Calculated properties

Task: estimate the DD-PBE0 on HSE06 geometries result for Ti-site Y in rutile titanium dioxide (charge 0, spin 1/2, about C1 symmetry, nucleus: O with 2 Ti at 1.89 to 1.90 Å and 1 Y at 2.18 Å, 2.67 Å from the atom with the most spin).
Answer: isotropic ¹⁷O HFCC -3.93 MHz, electron–nuclear dipolar coupling constant T for ¹⁷O (A∥ = A_iso + 2T) -5.35 MHz, ¹⁷O NQCC -1.48 MHz and spin-up minus spin-down electron count in the atom's Voronoi cell 0.030 electrons

Task: estimate the HSE06 result for Ga on Mg's site next to Ti on Mg's site in MgO (space group Fm-3m) (charge 0, spin 1/2, about C2v symmetry, nucleus: Mg with 6 O at 2.01 to 2.12 Å, 5.0 Å from the atom with the most spin, mean of 2 alike) (remark: this charge is never the stable one).
Answer: ²⁵Mg NQCC -5.16 MHz, EFG asymmetry (V_xx − V_yy)/V_zz 0.02 and spin-up minus spin-down electron count in the atom's Voronoi cell -0.001 electrons

Task: estimate the LAK with a full core hole on r2SCAN geometries result for an O atom (neighbours Ga at 1.80 Å (which has 4 O), Zn at 1.90 Å (4 O), Zn at 1.97 Å (5 O)) in amorphous GaZnO_x (Ga/Zn = 2/1) (non-defective cell, melt-quench realization 7, spectrum broadened by 1 eV, photon energies calibrated using the experimental ZnO peak) (remark: not checked against measurements; a learned potential made the glass).
Answer: cross section at the 1st of 2 maxima in the O K-edge NEXAFS spectrum 0.88 Mb and σ_abs at O K-edge peak 2 of 2 0.45 Mb

Q: What does RPBE//rev-vdW-DF2 give for adsorbed Al(CH3)2Cl on Al-terminated NiAl(100) (remark: the same calculation in rev-vdW-DF2 missed its lab check)?
A: The adsorption energy (negative values indicate binding) is -1.07 eV and the formation energy taking Al(s), CH4(g), HCl(g) and H2(g) as the reference states is -0.82 eV.

Task: estimate the optB88-vdW//rev-vdW-DF2 result for CH3CHOH adsorbed on the Ru(0001) surface with 2.5 preadsorbed acetylacetonate ligands per nm² (1.59 nm² cell, acac: acetylacetonate) (remark: the same calculation in rev-vdW-DF2 missed its lab check on clean surfaces; the clean surface's cell may differ in width).
Answer: change in adsorption energy relative to the clean surface (positive = weaker binding) -0.01 eV

Task: estimate the PBEsol on r2SCAN+rVV10 geometries result for a free-standing (001) film of 6 cation layers cut from polar orthorhombic (Pca21) ZrO2 (polar axis c, 1×2 cell, with 2 × (OH⁻ added on the positive face and H⁺ added on the negative face), doped with 1 Hf for Zr per 53 Å² cell, dopants in the outermost cation layer at the polarization's negative face) (remark: not checked against measurements; sensitive to the arrangement of H).
Answer: Δ[E_vac(+P face) − E_vac(−P face)] on doping 0.00 eV

Task: estimate the ωB97M-V//r2SCAN+rVV10 result for SiMe3(NMe2) adsorbed on GaAs(100)-(2×2), ending in As-S pairs (molecular adsorbate, areal density 0.78 nm⁻²) (remark: not checked against measurements).
Answer: E_ads (negative for stable adsorption) -0.74 eV

Q: What does RPBE//rev-vdW-DF2 give for the reaction Zr(CH3)F3* → ZrF3* + CH3* on Al-terminated D023-ZrAl3(110)?
A: The forward barrier E_a,fwd, referenced to the adsorbed reactant is 0.64 eV.

Task: estimate the r2SCAN+rVV10 result for initially bare α-quartz SiO2(0001), closed by siloxane bridges, after replacing 3.5 O per nm² by S (simulation cell with a 1.44 nm² cross-section parallel to the surface).
Answer: valence band maximum of the slab's upper half relative to vacuum -7.10 eV and local LUMO energy in the slab's upper half (vacuum level as zero) -2.36 eV

Task: estimate the r2SCAN on r2SCAN+rVV10 geometries result for intact adsorbed MeSO3H on (2×1)-reconstructed Si(100) surface with one Si–OH and one Si–H per dimer, all Si–OH on the same side of the row (adsorbed at an areal density of 0.85/nm²) (remark: the surface is metastable, as it has a lower form; at best metastable, as a reacted form is lower).
Answer: vacuum level with the adsorbate relative to that of the adsorbate-free surface -0.27 eV

Task: estimate the G0W0@ωB97X-D3(BJ)//ωB97X-D3(BJ) result for gaseous Zr(NH2)2 (name: diamidozirconium) (remark: not checked against measurements; a ground state's spin is unsure; spin-contaminated).
Answer: E_B of occupied level 7 (numbered from the HOMO, degenerate levels grouped) 16.1 eV, E_B of occupied level 8 (numbered from the HOMO, degenerate levels grouped) 25.6 eV and E_B of occupied level 9 (numbered from the HOMO, degenerate levels grouped) 36.4 eV

Task: estimate the RPBE//rev-vdW-DF2 result for Cl elimination from adsorbed Ta(CH3)3Cl2 to adsorbed Ta(CH3)3Cl on Al-terminated Al3Ta(110) already carrying 7.2 Cl/nm² (1.4 nm² of surface per periodic cell) (remark: the layer has a lower arrangement that the search missed; the barrier may be far too high, as the path may not begin at the reactant's lowest pose; the surface itself rearranges; counts from the reactant's rearranged layer; may include a further rebuilding of the surface; only an estimate, as no saddle converged; it binds differently on the clean surface).
Answer: ΔE_TS relative to the clean surface (gas-phase reference for both) 0.87 eV